Simulation summary

C40 NbSi2, -1.5% uniaxial strain along [1-100] | revPBE | density of states within about 0.2 eV of the Fermi level: 0.395 states/eV per atom
bcc Ti, at 6 GPa | DFT-PBEsol | density of states within about 0.2 eV of the Fermi level: 2.013 states/eV per atom | mean Fermi velocity: 3.273 10⁵ m/s
Pb2CoWS6 (space group Fm-3m), at 8 GPa | DFT-PBE (remark: doubtful) | density of states within about 0.2 eV of the Fermi level: 0.478 states/eV per atom | spin polarisation near the Fermi level: 16.82 %
AgIn2Bi2 (space group I4mm) | PBE+D3(BJ) | density of states within about 0.2 eV of the Fermi level: 0.527 states/eV per atom